Simulation summary

Ca in place of Hf at the 180° domain wall on (010) in polar orthorhombic (Pca21) Hf0.5Zr0.5O2, with the tetragonal pattern reversed and the polar layers in register, which is locally Pbca, cations ordered in planes that alternate along c, charge -2, defect at (0, 0, 0) of the non-polar parent's cell, one defect per 53 Å² of wall; PBEsol on r2SCAN+rVV10 geometries (remark: not checked against measurements; uncorrected for its images' field, which can attract the wall); trapping energy of the defect at the domain wall, positive if attractive: 0.066 eV; absolute value of the defect energy difference between the two domains: 0.001 eV
HfCl$_{4}$ on a clean silicon (100) surface, p(2×2) reconstruction with asymmetric (buckled) dimers, molecular adsorption, coverage 0.85 nm⁻²; rev-vdW-DF2//r2SCAN+rVV10 (remark: the same calculation in r2SCAN+rVV10 missed its lab check; at best metastable, as a reacted form is lower in r2SCAN+rVV10); adsorption energy E$_{ads}$ (negative = exothermic): -1.37 eV
a free-standing (011) film of 8 cation layers cut from polar orthorhombic (Pca21) HfO2, polar axis c, 1×2 cell, with 1 × (OH⁻ added on the positive face and H⁺ added on the negative face) per 74 Å² cell; LDA on r2SCAN+rVV10 geometries (remark: not checked against measurements; includes the effect of the field from its faces' net charge; rough, as the bare film leaves this phase); adsorption energy ΔE$_{ads}$ of H$_{2}$O on the bare slab, normalized per pair of surface charges added (negative if stabilizing): 0.063 eV
decomposition of surface-bound SiH$_{3}$CH$_{3}$ to surface-bound CH$_{3}$ and SiH$_{3}$ on silicon-terminated Mo$_{3}$Si(110); rev-vdW-DF2; stretched C-Si bond length in the TS geometry (bond breaking): 2.26 Å; rigid-slab imaginary frequency at the first-order saddle point, given as a positive number: 290 cm^-1; net QTAIM charge on the adsorbate in the transition state: -0.58 e; ΔZPE‡ (forward): -0.04 eV
perovskite SrTiO3 with 1 Ca for Ti and 1 O vacancy in 4 formula units, lowest arrangement found, stress-free, space group Cm, pseudocubic axes a ≤ b ≤ c; DFT-PBEsol (remark: not checked against measurements; the perovskite cell is partly reconstructed; an anion lies between two sites, so this means little; omits the quantum motion that keeps real SrTiO3 non-polar; includes local shifts around the defects); polar displacement parallel to a averaged over titanium sites: 0.177 Å; mean polar displacement Δ_Ti along b: 0.022 Å; average polar shift of Ti in the c direction: 0.191 Å
w-AlN:Er with Er at 33.3% of cation sites, zero external stress, random alloy modelled by one Al$_{32}$Er$_{16}$N$_{48}$ SQS; r2SCAN+rVV10 (remark: this method missed its lab check); squared thickness-mode coupling factor k_t²: 14.2 %
adsorbate-free Cu (111) facet, surface Cu atom (bonded to 9 Cu, and to O of the adsorbate; 0.1 Å above the adsorbate-free surface's top heavy atom) beside intact adsorbed acetylacetone (enol), coverage 1.14 × 10¹⁴ cm⁻²; r2SCAN on r2SCAN+rVV10 geometries; Bader charge on Cu in the ground state: 0.13 e; Bader charge of Cu with the core hole (hole charge included): 0.62 e
Si$_{2}$Cl$_{6}$ adsorbate on the Si termination of NbSi$_{2}$(10-12) with an existing CH$_{3}$O adlayer (3.9 CH$_{3}$O nm⁻²), 1.53 nm² of surface per periodic cell; r2SCAN+rVV10//rev-vdW-DF2 (remark: the same calculation in rev-vdW-DF2 missed its lab check on clean surfaces; the surface itself rearranges; the layer rearranges into a higher form than its reference, and a lower one may exist; an adsorbed state may be short-lived; it binds differently on the clean surface); adsorption energy penalty vs. the clean surface (positive = weaker binding): -0.19 eV
pair of neutral Te and Pt atoms in vacuum, most stable electronic state found, E = 0 for the dissociated atoms; scalar-relativistic PBE0 (remark: not checked against measurements; lacks spin-orbit coupling, which matters here); interatomic potential at 2 Å: -1.371 eV; interatomic potential at 2.2 Å: -3.273 eV
the gas-phase reaction As(NMe2)3 + NH3 → As(NH2)(NMe2)2 + HNMe2; PBE0-D3(BJ) (remark: not checked against measurements); enthalpy of reaction at 298 K: 8.2 kJ/mol; reaction entropy change at 298 K, 1 bar: 26 J/(mol K)
TiO$_{2}$ in the rutile structure with Sc on 2 of the Ti sites and 1 O site left vacant in 8 formula units, lowest-energy ordering sampled, (110) thin film, biaxial misfit strain of 0%, Imm2 structure; r2SCAN+rVV10 (remark: not checked against measurements; for one orientation of the dopants); strain energy relative to the unstrained cell: 0.0 meV per formula unit; average in-plane normal stress (positive in tension): 0.0 GPa
gaseous ReH, name: rhenium monohydride; ωB97M-V//ωB97X-D3(BJ); weight of H-centered 1s orbitals in the relaxed anion's excess-electron orbital: 30 %; weight of Re-centered 5d orbitals in the relaxed anion's excess-electron orbital: 19 %; weight of Re-centered 6s orbitals in the relaxed anion's excess-electron orbital: 18 %; proportion of the added electron's orbital lying outside the occupied shells of the free atoms at the optimized anion geometry: 34 %; root-mean-square (RMS) radius of the orbital occupied by the extra electron in the geometry-optimized anion: 2.4 Å
MoF$_{6}$ adsorbate on a clean RuO$_{2}$(110) substrate, molecular adsorption, coverage 0.85 nm⁻²; vdW-DF2 (remark: at best metastable, as a reacted form is lower in r2SCAN+rVV10); shortest F(adsorbate)-Ru(surface) bond length: 2.16 Å
H⁺-consuming reaction of aqueous [GeCl$_{2}$(OH)$_{3}$]⁻ with Cl⁻ yielding [GeCl$_{3}$(OH)$_{2}$]⁻ + H$_{2}$O; ωB97M-V/C-PCM//B3LYP-D4 with no outer waters and a literature proton hydration energy (remark: not checked against measurements, and ωB97M-V/SMD's mean absolute error on binding constants is 8.1 log units); decadic logarithm of K$_{eq}$ at 25 °C: -2.3
amorphous SiO$_{2}$ with 4.1 OH/nm², reaction O-H* + MoOCl4 → O-MoOCl3* + HCl at a full inhibitor layer of acetic acid (bound by AcOH + OH* → C2H3O2* + H2O; 3.4 per nm²), cell footprint 1.45 nm²; rev-vdW-DF2//r2SCAN+rVV10 (remark: not checked against measurements; one patch of a glass that a learned potential made; the slab has a lower form); ΔE, separated reactants → adsorbed products: 0.27 eV
Ti(CH3NCH2)(N(CH3)2)2Cp adsorbed on Al-terminated γ-TiAl(110); rev-vdW-DF2; shortest adsorbate-to-substrate C–Al bond distance: 2.12 Å; shortest adsorbate-to-substrate N–Al bond distance: 2.11 Å; longest titanium-carbon bond length in the adsorbate: 2.57 Å; longest titanium-nitrogen bond length in the adsorbate: 2.18 Å; longest carbon-nitrogen bond length in the adsorbate: 1.48 Å; d$_{max}$(C-C) within the adsorbate: 1.42 Å